| Formula | Symmetry | Case | Theory | Remark | Result |
|---|---|---|---|---|---|
| L12 Ni3Ge | No. 221 | point defect Au(Ni), dopant: Au, 16.7% | LDA | - | DOS near EF (about ±0.4 eV) 0.587 states/eV per atom |
| Ag8Cu | R-3 | - | PET-MAD-S 1.6 (machine-learned potential) | - | average volume per atom 16.8 Å³/atom |
| ordered AlP0.6As0.4 | No. 5 | point defect V(As)^{×}, relative to the pure elements, supercell of 30 atoms | r²SCAN | - | ΔEf 4.61 eV |
| (110) Ti3In surface | No. 225 | 6.9 Å thin film | v2-sregTM | doubtful: the cell's symmetry or starting geometry may have kept it from a lower structure | highest spin moment of any atom 1.197 μ_B |
| NaAuBr2 | No. 166 | - | HSE | doubtful | hole effective mass (harmonic mean over directions) 1.547 m₀ |
| MnC6N6H8O2 | No. 12 | point defect V(H)^{×} (site 2 of 3), relative to the pure elements, supercell of 46 atoms | HSE | doubtful: it includes the strain energy of another functional's geometry | ΔEf 1.81 eV |
| (101) Tl2SeBr6 surface | No. 87 | 11.8 Å thin film | GGA-PBEsol | - | E_vac − E_VBM 6.49 eV |
| Pd8Zn2P | No. 123 | point defect Cd(Zn), substitution level 1/8 | PET-OMAD-S (machine-learned potential) | - | energy of substitution 0.27 eV |
| (100) Au3CuIn surface | No. 59 | 8.3 Å thin film | r²SCAN+SOC | - | work function φ 4.58 eV |
| ordered Zn0.75Cd0.25Se | No. 38 | - | r²SCAN | - | average volume per atom 25.5 Å³/atom |
| (100) Zn3SSeTe surface | No. 44 | 4.0 Å thin film | LDA | doubtful: it includes the strain energy of another functional's geometry | surface energy per unit area 0.50 J m-2 |
| SnGe2Si4 | No. 1 | point defect Sb(Ge) (site 3 of 4), substitution level 1/8 | r²SCAN+rVV10 | - | DOS near EF (about ±0.4 eV) 0.199 states/eV per atom |